Computed values

crystal  symmetry  case  functional  result
rock-salt ScN  Fm-3m  (110) surface, 9.5 Å film  DFT (PBEsol)  avg. NN distance rNN 2.106 Å; height difference between the highest and lowest nuclei in the film 7.659 Å; minimum nearest-neighbour distance 2.081 Å
rhombohedral ScTaC₂ (11-20)  R-3m  film 4.8 angstroms in thickness  DFT (PBEsol)  avg. NN distance rNN 2.156 Å; height difference between the highest and lowest nuclei in the film 3.153 Å; minimum nearest-neighbour distance 2.108 Å
cubic Cs₂CaZnBr₆ (110)  Fm-3m  film 15.7 angstroms in thickness  DFT (PBE)  avg. NN distance rNN 2.839 Å; height difference between the highest and lowest nuclei in the film 16.50 Å; minimum nearest-neighbour distance 2.274 Å
bcc Fe (110)  -  film 13.8 angstroms in thickness  DFT (PBEsol)  avg. NN distance rNN 2.420 Å; height difference between the highest and lowest nuclei in the film 11.87 Å; minimum nearest-neighbour distance 2.419 Å
C54-TiSi₂ (001)  -  film 10.6 angstroms in thickness  DFT (PBEsol)  avg. NN distance rNN 2.507 Å; height difference between the highest and lowest nuclei in the film 8.511 Å; minimum nearest-neighbour distance 2.483 Å
Co2NiSi6  Immm  (100) surface, 5.7 Å film  DFT (PBE)  avg. NN distance rNN 2.307 Å; height difference between the highest and lowest nuclei in the film 3.815 Å; minimum nearest-neighbour distance 2.294 Å
monoclinic TiPtSe₂Te₂  Pm  2D sheet, 2 monolayers  r2SCAN+D3(BJ)  avg. NN distance rNN 2.569 Å; thickness between the outermost atoms 9.840 Å; mean layer spacing 6.361 Å
Ge2N2O  Cmc21  (010) surface, 5.8 Å film  DFT (PBEsol)  avg. NN distance rNN 1.776 Å; height difference between the highest and lowest nuclei in the film 4.339 Å; minimum nearest-neighbour distance 1.744 Å
body-centered cubic Tl (111)  -  film 16.1 angstroms in thickness  DFT (PBE)  avg. NN distance rNN 3.343 Å; height difference between the highest and lowest nuclei in the film 14.35 Å; minimum nearest-neighbour distance 3.305 Å
trigonal ordered ZnS₀.₅Se₀.₅ (11-20)  P3m1  film 7.9 angstroms in thickness  DFT (PBE)  avg. NN distance rNN 2.335 Å; height difference between the highest and lowest nuclei in the film 6.472 Å; minimum nearest-neighbour distance 2.269 Å
trigonal ordered Ga₀.₇₅Al₀.₂₅As (11-20)  P3m1  film 8.1 angstroms in thickness  DFT (PBE)  avg. NN distance rNN 2.461 Å; height difference between the highest and lowest nuclei in the film 6.548 Å; minimum nearest-neighbour distance 2.430 Å
hexagonal MgSnN₂ (11-20)  P-6m2  film 7.5 angstroms in thickness  DFT (PBE)  avg. NN distance rNN 2.117 Å; height difference between the highest and lowest nuclei in the film 5.616 Å; minimum nearest-neighbour distance 2.103 Å